HSE06 gives Y5InN6 (P2/m) (+1.6% biaxial strain in the (010) plane) a largest Y–ligand distance in the first coordination shell of 2.493 Å and a strain along the (010) plane normal of -0.795 %.
r²SCAN gives Cu2Y2Zn2As3P (No. 8) (-2% (001) biaxial strain) a largest Y–ligand distance in the first coordination shell of 3.556 Å and a strain along the (001) plane normal of 2.155 %.
r²SCAN predicts that Y2SSe2 (No. 71) (+3% (100) biaxial strain) has a largest Y–ligand distance in the first coordination shell of 2.945 Å and a strain along the (100) plane normal of -0.938 %.
HSE06 predicts that yttrium(III) selenide (Y2Se3) (No. 12) (+3% (001) biaxial strain) has a largest Y–ligand distance in the first coordination shell of 2.995 Å and a strain along the (001) plane normal of -2.160 %.
r²SCAN predicts that LuYO3 (No. 62) has a largest Y–ligand distance in the first coordination shell of 2.618 Å.
r²SCAN predicts that Mo2YLaN6 (No. 6) (+1.2% uniaxial deformation along [001]) has a largest Y–ligand distance in the first coordination shell of 2.440 Å and a mean ε_trans of -0.355 %.
r²SCAN gives Fe2Y2CSi2 (No. 12) (P = 6 GPa) a largest Y–ligand distance in the first coordination shell of 2.532 Å and a volumetric change of -4.063 %.
r²SCAN gives YCaC4 (No. 65) a largest Y–ligand distance in the first coordination shell of 2.718 Å.
r²SCAN predicts that Ag4ScY (No. 12) (+1% (010) biaxial strain) has a largest Y–ligand distance in the first coordination shell of 3.052 Å and a strain along the (010) plane normal of -1.221 %.
r²SCAN gives Y10PN (No. 10) (+1% (001) biaxial strain) a largest Y–ligand distance in the first coordination shell of 3.917 Å and a strain along the (001) plane normal of -0.417 %.
r²SCAN gives In2RhY (No. 63) (+0.8% (100) biaxial strain) a largest Y–ligand distance in the first coordination shell of 3.449 Å and a strain along the (100) plane normal of -0.990 %.
HSE06 predicts that YMoO3 (Pnma) (+2.4% uniaxial strain along [001]) (remark: not the ground state) has a largest Y–ligand distance in the first coordination shell of 2.797 Å and a mean ε_trans of -0.823 %.
HSE06 gives yttrium pentaphosphide (YP5) (No. 11) (+1.6% uniaxial deformation along [010]) a largest Y–ligand distance in the first coordination shell of 3.030 Å and a mean ε_trans of -0.375 %.
r²SCAN predicts that Y2LuLaO6 (No. 6) (+1% uniaxial deformation along [100]) has a largest Y–ligand distance in the first coordination shell of 2.559 Å and a mean ε_trans of -0.252 %.
r²SCAN predicts that Pt2YLa (No. 38) has a largest Y–ligand distance in the first coordination shell of 3.089 Å.
r²SCAN predicts that YGaAl3N5 (Imm2) (+0.5% biaxial strain in the (100) plane) has a largest Y–ligand distance in the first coordination shell of 2.210 Å and a strain along the (100) plane normal of -0.274 %.
r²SCAN gives yttrium orthoaluminate (YAlO3) (No. 74) (-1% uniaxial deformation along [100]) a largest Y–ligand distance in the first coordination shell of 2.338 Å and a mean ε_trans of 0.208 %.
r²SCAN gives YSeO3F (No. 11) (-0.75% uniaxial deformation along [100]) a largest Y–ligand distance in the first coordination shell of 2.401 Å and a mean ε_trans of 0.192 %.
r²SCAN gives YAgSn2S4 (P2/m) (-1% uniaxial strain along [001]) a largest Y–ligand distance in the first coordination shell of 2.772 Å and a mean ε_trans of 0.405 %.
r²SCAN predicts that YWN3 (Pm) (+2.4% biaxial strain in the (001) plane) has a largest Y–ligand distance in the first coordination shell of 2.378 Å and a strain along the (001) plane normal of -1.869 %.
r²SCAN predicts that β-yttrium disilicate (+1% (001) biaxial strain) has a largest Y–ligand distance in the first coordination shell of 2.333 Å and a strain along the (001) plane normal of -1.141 %.
r²SCAN gives YCdRbBr5Cl (No. 1) a largest Y–ligand distance in the first coordination shell of 2.813 Å.
r²SCAN predicts that Pb2Y (No. 63) (-0.75% (100) biaxial strain) has a largest Y–ligand distance in the first coordination shell of 3.924 Å.
r²SCAN gives LuY3B4 (No. 8) (+0.8% (001) biaxial strain) a largest Y–ligand distance in the first coordination shell of 2.735 Å and a strain along the (001) plane normal of -0.492 %.